hydroxylated monoclinic HfO₂(-111) surface (2.3 terminal OH/nm², 2.3 bridging OH/nm²), C atom (bonded to 2 C and S) of intact adsorbed PhSH, surface coverage 0.76 nm⁻² | PBEsol ΔSCF on r²SCAN+rVV10 geometries (remark: its lab check passed, but had no case like this) | C 1s BE (vs. E_vac of the adsorbate-free surface, one-point calibration to experiment): 290.42 eV
low-cristobalite SiO₂ (101) facet terminated by single silanols at 4.9/nm², C atom (in C2H8AlHfO3; bonded to 3 H and Al; one of 2 alike) of the adsorbed product of the step Hf-O-H* + AlMe3 → Hf-O-AlMe2* + CH4 (earlier: HfCl4 binds at O-H and loses Cl as HCl, then H2O replaces the grafted group's Cl with OH, releasing HCl (three times)), surface coverage 0.61 nm⁻² | r²SCAN ΔSCF on r²SCAN+rVV10 geometries (remark: its lab check passed, but had no case like this; the product may have lower forms) | C 1s BE (vs. E_vac of the adsorbate-free surface, one-point calibration to experiment): 289.00 eV
bare Si(100) in the p(2×2) buckled-dimer reconstruction, C atom (in CH3; bonded to 3 H, and to Si of the surface) of reacted SiMe3(OMe) (split into C3H9OSi (on Si) and CH3 (on Si)), surface coverage 0.85 nm⁻² | r²SCAN ΔSCF on r²SCAN+rVV10 geometries (remark: its lab check passed, but had no case like this; other products may be lower) | C 1s BE (vs. E_vac of the adsorbate-free surface, one-point calibration to experiment): 288.86 eV
bare Ru(0001), C atom (bonded to 2 H and C, and to 2 Ru of the surface; one of 2 alike) of intact adsorbed C2H4, coverage 0.99 per nm² | RPBE ΔSCF on r²SCAN+rVV10 geometries | C 1s core-level binding energy (CLBE, Fermi-level reference, aligned to one measured peak): 284.33 eV
amorphous Al₂O₃ bearing 7.2 OH groups per square nanometer, C atom (in a molecule with no bond to the surface; bonded to 2 C and S) of intact adsorbed PhSH, surface coverage 0.90 nm⁻² | HSE06 ΔSCF on r²SCAN+rVV10 geometries (remark: its lab check passed, but had no case like this; one small patch, and a learned potential made the glass; the surface is metastable, as it has a lower form) | C 1s BE (vs. E_vac of the adsorbate-free surface, one-point calibration to experiment): 291.09 eV
bare Mo(110), C atom (bonded to 3 H and C) of intact adsorbed HexSH, coverage 0.89 per nm² | r²SCAN ΔSCF on r²SCAN+rVV10 geometries (remark: its lab check passed, but had no case like this; at best metastable, as a reacted form is lower; the hole is probably overscreened in this small cell) | C 1s core-level binding energy (CLBE, Fermi-level reference, aligned to one measured peak): 285.02 eV
p(2×2)-O/Ir(111) (0.25 ML, fcc hollow), C atom (bonded to H, 2 C and Ru, and to Ir of the surface) of intact adsorbed Ru(EtCp)2, surface coverage 0.98 nm⁻² | r²SCAN ΔSCF on r²SCAN+rVV10 geometries (remark: its lab check passed, but had no case like this; partly dissociated, with a bond stretched by over 18%) | C 1s core-level binding energy (CLBE, Fermi-level reference, aligned to one measured peak): 284.89 eV
clean amorphous InGaZnO₄, C atom (in C4H10In; bonded to 3 H and C; one of 2 alike) of reacted InEt3 (split into C4H10In (on O) and C2H5 (on In)), surface coverage 0.86 nm⁻² | HSE06 ΔSCF on r²SCAN+rVV10 geometries (remark: its lab check passed, but had no case like this; one small patch, and a learned potential made the glass; other products may be lower) | C 1s BE (vs. E_vac of the adsorbate-free surface, one-point calibration to experiment): 290.65 eV